DFT results

OFR2 predicts that BaPdF5 (#71) has a density of states within about 0.2 eV of the Fermi level of 0.087 states/eV per atom. HSE06 gives MnFe2PdPt2 (P4mm) (on the lattice of MnFe2PdNi2) (remark: doubtful: it relaxed to a cell whose proportions differ from the given one's by over 8%) a density of states within about 0.2 eV of the Fermi level of 0.260 states/eV per atom, a spin polarisation near the Fermi level of -35.57 % and a largest spin moment on one atom of 4.265 μB. PBEsol predicts that TiAgCu2 (#25) has a density of states within about 0.2 eV of the Fermi level of 0.451 states/eV per atom. PBEsol predicts that V2FeCo3 (#5) (+1.5% biaxial strain in the (001) plane) has a density of states within about 0.2 eV of the Fermi level of 1.216 states/eV per atom, a spin polarisation near the Fermi level of -26.33 %, a largest spin moment on one atom of 1.889 μB and a mean in-plane stress, positive in tension of 6.189 GPa. PBEsol predicts that Pt3AuZn4 (#123) (+1.5% uniaxial strain along [100]) has a density of states within about 0.2 eV of the Fermi level of 0.243 states/eV per atom, an energy relative to the unstrained cell of 1.231 meV/atom and a uniaxial stress, positive in tension of 1.972 GPa. MS-B86bl predicts that In2NbBr6 (#12) has a density of states within about 0.2 eV of the Fermi level of 1.049 states/eV per atom. PBEsol gives PtAgF6 (#148) (+3% uniaxial strain along [1-100]) a density of states within about 0.2 eV of the Fermi level of 0.975 states/eV per atom, an energy relative to the unstrained cell of 0.262 meV/atom and a uniaxial stress, positive in tension of 0.539 GPa. PBEsol gives Pt2Au3 (I4/mmm) a density of states within about 0.2 eV of the Fermi level of 0.565 states/eV per atom, a shear modulus (Hill average) of 40.56 GPa, a Young's modulus (Hill average) of 114.5 GPa, an elastic constant C11 of 286.2 GPa, an elastic constant C12 of 167.7 GPa and an elastic constant C13 of 196.3 GPa. HSE06+D3(BJ) gives Ti3S2SeTe3 (#146) a density of states within about 0.2 eV of the Fermi level of 0.235 states/eV per atom. r2SCAN+SOC gives TiTaNbCo (#216) a density of states within about 0.2 eV of the Fermi level of 1.012 states/eV per atom. r2SCAN predicts that Ti5MoRh4 (#123) has a density of states within about 0.2 eV of the Fermi level of 0.837 states/eV per atom. PBEsol predicts that RhPt5 (#123) (+1.5% biaxial strain in the (001) plane) has a density of states within about 0.2 eV of the Fermi level of 1.796 states/eV per atom, an energy relative to the unstrained cell of 6.102 meV/atom and a mean in-plane stress, positive in tension of 4.206 GPa. r2SCAN gives Au7Cu2 (#12) a density of states within about 0.2 eV of the Fermi level of 0.284 states/eV per atom. PBEsol gives CrCo3 (I4/mmm) (+1% biaxial strain in the (001) plane) (remark: doubtful) a density of states within about 0.2 eV of the Fermi level of 1.237 states/eV per atom, a mean Fermi velocity of 2.447 10⁵ m/s, a spin polarisation near the Fermi level of -25.97 %, a largest spin moment on one atom of 1.011 μB, an energy relative to the unstrained cell of 2.318 meV/atom and a mean in-plane stress, positive in tension of 3.590 GPa. MS-B86bl gives V2W2Mo3 (#12) (-2.25% biaxial strain in the (001) plane) (remark: doubtful: the average over energy may be far from the value at the Fermi level itself, and can even change the other way) a density of states within about 0.2 eV of the Fermi level of 0.503 states/eV per atom. WC gives TaCo (#221) (remark: not the ground state) a density of states within about 0.2 eV of the Fermi level of 0.935 states/eV per atom, a mean Fermi velocity of 2.684 10⁵ m/s, a spin polarisation near the Fermi level of 2.24 % and a largest spin moment on one atom of 1.401 μB. Experimentally, unstrained FeCo (Pm-3m) has an ordered moment of 2.9 μB (for Fe, ordered alloy, neutron diffraction and magnetometer). r2SCAN gives FeCo (#62) (on the lattice of TiCo) a density of states within about 0.2 eV of the Fermi level of 0.678 states/eV per atom, a spin polarisation near the Fermi level of -60.25 % and a largest spin moment on one atom of 3.112 μB. SCAN+rVV10 predicts that Mn2Rh4NiPd (#65) has a density of states within about 0.2 eV of the Fermi level of 1.090 states/eV per atom, a spin polarisation near the Fermi level of 31.36 % and a largest spin moment on one atom of 3.578 μB. mTASK predicts that TiTcPdAl (#216) has a density of states within about 0.2 eV of the Fermi level of 0.080 states/eV per atom. r2SCAN+SOC predicts that Nb3GaN (#63) (+1.6% biaxial strain in the (001) plane) has a density of states within about 0.2 eV of the Fermi level of 0.468 states/eV per atom. optB88-vdW predicts that Pb2Pd3O5 (#65) (at 15 GPa) (remark: doubtful) has a density of states within about 0.2 eV of the Fermi level of 0.571 states/eV per atom. r2SCAN gives AgTeS2 (Pmn21) (+2% biaxial strain in the (010) plane, other dimensions held) (remark: doubtful: the average over energy may be far from the value at the Fermi level itself, and can even change the other way) a density of states within about 0.2 eV of the Fermi level of 0.169 states/eV per atom. BLYP predicts that HfTa3V4 (P4/mmm) has a density of states within about 0.2 eV of the Fermi level of 1.856 states/eV per atom. HSE06 gives Ti2Ni3Si4 (#164) a density of states within about 0.2 eV of the Fermi level of 0.294 states/eV per atom. r2SCAN+rVV10 gives MoTaS2Se2 (#187) (-0.8% biaxial strain in the (0001) plane) a density of states within about 0.2 eV of the Fermi level of 0.456 states/eV per atom. r2SCAN predicts that Sr2IrPtSi2 (#115) (+3.6% shear strain between [100] and [001]) has a density of states within about 0.2 eV of the Fermi level of 0.297 states/eV per atom, an energy relative to the unstrained cell of 2.183 meV/atom and a shear stress of 0.791 GPa. vdW-DF predicts that SrHg2InBi (#12) (+2% biaxial strain in the (010) plane) has a density of states within about 0.2 eV of the Fermi level of 0.266 states/eV per atom and a mean in-plane stress, positive in tension of 0.605 GPa. r2SCAN+rVV10 gives MgZrZn (#129) a density of states within about 0.2 eV of the Fermi level of 0.513 states/eV per atom. HSE06 gives SrCaAu2Ga2 (P-3m1) (-3% uniaxial strain along [0001], other dimensions held) (remark: doubtful: the k-mesh, or the interpolation on it, may be too coarse) a density of states within about 0.2 eV of the Fermi level of 0.379 states/eV per atom. r2SCAN predicts that HfTi3Si2Ge2 (#6) (+1.5% uniaxial strain along [001], other dimensions held) has a density of states within about 0.2 eV of the Fermi level of 0.298 states/eV per atom, an energy relative to the unstrained cell of 2.275 meV/atom and a uniaxial stress, positive in tension of 3.179 GPa. HSE06 predicts that NbMn2Te6 (#12) (+0.8% biaxial strain in the (010) plane) has a density of states within about 0.2 eV of the Fermi level of 0.433 states/eV per atom, a spin polarisation near the Fermi level of 37.81 % and a largest spin moment on one atom of 3.962 μB. PBEsol gives LaPt4NiGa2 (R-3m) a density of states within about 0.2 eV of the Fermi level of 0.675 states/eV per atom.